Compound & System & Theory & Remark & Internal electric field along the film normal (positive along the polarization) [MV/cm] \\
\hline
a shorted capacitor of polar (Pca21) Hf0.5Zr0.5O2 (001) between Mo(110) electrodes & 8 cation planes thick, ordered alloy, bcc Mo strained to fit the film, abrupt single-domain model, polarization counted from cubic fluorite, with 1/6 O removed for each outermost cation at its top interface, polarized away from the top interface & r2SCAN+rVV10 & not checked against measurements & -0.7 \\
ferroelectric o-phase (Pca21) Hf0.5Zr0.5O2 (111) layer between two grounded Ru (0001) contacts & thickness 6 cation planes, ordered alloy, hcp Ru electrodes strained onto the film, abrupt single-domain, P with respect to cubic fluorite, top interface with its first electrode layer replaced by Pt, P directed toward the top & r2SCAN+rVV10 & not checked against measurements & 1.9 \\
IrO2/o-Hf0.5Zr0.5O2/IrO2 stack in short circuit ((001)-oriented Pca2_1 film, O-terminated (100) electrodes) & 8 cation planes thick, ordered alloy, rutile IrO2 strained to fit the film, abrupt single-domain model, polarization counted from cubic fluorite, with 1/2 O added for each outermost cation at its top interface, polarized toward the top interface & PBEsol on r2SCAN+rVV10 geometries & not checked against measurements; an electrode reconstructed & 3.9 \\
TiN/o-Hf0.5Zr0.5O2/TiN stack in short circuit ((001)-oriented Pca2_1 film, Ti-terminated (111) electrodes) & 8 cation planes thick, ordered alloy, rock-salt TiN strained to fit the film, abrupt single-domain model, polarization counted from cubic fluorite, with 1/2 O removed and 1/2 F added for each outermost cation at its top interface, polarized away from the top interface & RPBE on r2SCAN+rVV10 geometries & not checked against measurements; the film became distorted at an interface & -2.7 \\
short-circuited metal-insulator-metal stack (metal: Pt(111), insulator: wurtzite Al0.67Sc0.33N(0001)) & 8 cation planes thick, ordered alloy with zigzag chains of the rarer cation, fcc Pt strained to fit the film, single domain, with 1/3 F added for each outermost cation at its top interface, polarized toward the top interface & r2SCAN+rVV10 & not checked against measurements & -4.6 \\
a shorted capacitor of polar (Pca21) Hf0.5Zr0.5O2 (001) between W(110) electrodes & 8 cation planes thick, ordered alloy, bcc W strained to fit the film, abrupt single-domain model, polarization counted from cubic fluorite, with 1/2 O added for each outermost cation at its top interface, polarized toward the top interface & PBEsol on r2SCAN+rVV10 geometries & not checked against measurements & -0.2 \\